r2SCAN+rVV10 predicts that a freestanding sheet of ordered MoSe0.5Te1.5 in P2/m, no. 10 (4-layer slab) has a calculated direct gap Eg,dir of 1.073 eV.
DFT-LDA gives PbLi2Rb2O4 in C2/m, no. 12 a calculated direct gap Eg,dir of 1.774 eV.